First-principles data

According to r²SCAN, with a whole hole, phe-BeN₄P₂ (element: Be, hole: whole) has an energy of the first inflection in the beryllium K-edge XANES in the full core-hole (FCH) approximation of 116.0 eV, a position of the first Be K-edge XANES peak (full core hole) of 116.5 eV, a Be K-edge XANES first-peak cross section (full core hole) of 7.12 Mb and a photon energy of the most intense Be 1s NEXAFS resonance with a full core hole of 116.5 eV.